Computed values

ordered Cs0.5K1.5AgBi (Pm)
functional: PBE
density: 4.647 g/cm³
mean distance to the nearest neighbour: 3.283 Å
lattice constant a: 6.759 Å
lattice constant b: 6.622 Å
lattice constant c: 7.309 Å
β of the conventional cell: 105.1 °

Co3NiB2 (Fmm2)
functional: PBEsol
density: 8.511 g/cm³
mean distance to the nearest neighbour: 2.095 Å
lattice constant a: 4.135 Å
lattice constant b: 6.979 Å
lattice constant c: 6.953 Å
mean distance from Co to its 15 nearest neighbours: 2.429 Å

Mg2CdAg3 (P-3m1)
functional: PBE
density: 7.152 g/cm³
mean distance to the nearest neighbour: 2.863 Å
lattice constant a: 4.728 Å
lattice constant c: 5.811 Å
mean distance from Mg to its 8 nearest neighbours: 2.887 Å
mean distance from Cd to its 8 nearest neighbours: 2.927 Å

CuAu-ordered GaSb0.5As0.5
functional: PBEsol
density: 5.458 g/cm³
mean distance to the nearest neighbour: 2.523 Å
mean distance from Sb to its 4 nearest neighbours: 2.612 Å
mean distance from As to its 4 nearest neighbours: 2.493 Å

SrCaPd2In (Cc)
functional: r2SCAN
density: 6.190 g/cm³
mean distance to the nearest neighbour: 2.898 Å
lattice constant a: 10.31 Å
lattice constant b: 5.906 Å
lattice constant c: 8.269 Å
β of the conventional cell: 104.0 °

Al3GaTe4 (I-42m)
functional: PBEsol
density: 5.288 g/cm³
mean distance to the nearest neighbour: 2.802 Å
lattice constant a: 7.967 Å
lattice constant c: 6.542 Å
mean distance from Al to its 4 nearest neighbours: 3.083 Å

ordered W0.5Mo0.5Se0.5S1.5 (P3m1)
functional: rev-vdW-DF2
density: 6.792 g/cm³
mean distance to the nearest neighbour: 2.436 Å
lattice constant a: 3.201 Å
lattice constant c: 12.53 Å
mean distance from S to its 3 nearest neighbours: 2.417 Å

ZrSnSiGeO8 (Pmmm)
functional: r2SCAN
density: 5.680 g/cm³
mean distance to the nearest neighbour: 1.909 Å
lattice constant a: 3.010 Å
lattice constant b: 6.444 Å
lattice constant c: 6.613 Å
mean distance from Sn to its 6 nearest neighbours: 2.006 Å